Simulation summary

Interstitial O in rock-salt ZnO (Fm-3m) was studied in r²SCAN, against HSE06's band edges, where its acceptor CTL w.r.t. VBM equals 2.64 eV and its depth of the defect's deepest level from the nearer band edge equals 0.10 eV.
Within r²SCAN, against HSE06's band edges, a Ge atom occupying a S lattice site (Ge_S) in tetragonal Be2 Cu1 Ga1 S4 (I4̄2m) is found to have an acceptor CTL w.r.t. VBM of 1.80 eV and a depth of the defect's deepest level from the nearer band edge of 1.61 eV.
An In atom occupying a Si lattice site (In_Si) in 3C-SiC (F4̄3m) was studied in r²SCAN, against HSE06's band edges, where its acceptor CTL w.r.t. VBM equals 0.59 eV and its depth of the defect's deepest level from the nearer band edge equals 0.59 eV.
Al on Ni's site in Mg6NiO8 (Fm-3m) was studied in r²SCAN, against HSE06's band edges, where its acceptor CTL w.r.t. VBM equals 1.25 eV, its depth of the defect's deepest level from the nearer band edge equals 1.25 eV, its defect luminescence band maximum equals 1.00 eV and its classical capture barrier height in the configuration coordinate diagram equals 0.27 eV.
A Pt atom occupying a Cu lattice site (Pt_Cu) in monoclinic Cu6 S8 Se4 Sn3 Zn3 (Cm) was studied in r²SCAN, against HSE06's band edges, where its acceptor CTL w.r.t. VBM equals 0.68 eV, its depth of the defect's deepest level from the nearer band edge equals 0.24 eV, its defect luminescence band maximum equals 0.58 eV and its classical capture barrier height in the configuration coordinate diagram equals 0.80 eV.
An Ag atom occupying a Mg lattice site (Ag_Mg) in trigonal Mg5 Se1 Te4 (P3m1) was studied in r²SCAN+rVV10, against HSE06's band edges, where its acceptor CTL w.r.t. VBM equals 0.91 eV and its depth of the defect's deepest level from the nearer band edge equals 0.91 eV.
A Sr atom occupying a Tm lattice site (Sr_Tm) in orthorhombic Ba1 O4 Tm2 (Cmcm) was studied in r²SCAN, against HSE06's band edges (remark: 4f levels left out), where its acceptor CTL w.r.t. VBM equals 0.98 eV and its depth of the defect's deepest level from the nearer band edge equals 0.98 eV.
A Ni atom occupying a Ga lattice site (Ni_Ga) in cubic Al1 Ga7 P8 (F4̄3m) was studied in r²SCAN, against HSE06's band edges, where its acceptor CTL w.r.t. VBM equals 0.74 eV and its depth of the defect's deepest level from the nearer band edge equals 0.74 eV.
A Na atom occupying a Zn lattice site (Na_Zn) in tetragonal As4 Mg1 Sn2 Zn1 (I4̄) was studied in a hydrogen-like model (on r²SCAN+rVV10's band mass) (remark: a hydrogen-like estimate), where its acceptor CTL w.r.t. VBM equals 0.02 eV and its depth of the defect's deepest level from the nearer band edge equals 0.02 eV.
Within r²SCAN, against HSE06's band edges, P on Se's site in MgZn3Se4 (P-43m) is found to have an acceptor CTL w.r.t. VBM of 0.93 eV and a depth of the defect's deepest level from the nearer band edge of 0.93 eV.
Interstitial O (Oᵢ) in trigonal Ba2 Ca1 O3 (P3̄m1) was studied in r²SCAN, against HSE06's band edges, where its acceptor CTL w.r.t. VBM equals 2.35 eV and its depth of the defect's deepest level from the nearer band edge equals 1.32 eV.
Within a hydrogen-like model (on r²SCAN's band mass), a Ge atom occupying a Sb lattice site (Ge_Sb) in monoclinic As3 Sb1 Si2 Zn2 (C2) (remark: a hydrogen-like estimate) is found to have an acceptor CTL w.r.t. VBM of 0.02 eV and a depth of the defect's deepest level from the nearer band edge of 0.02 eV.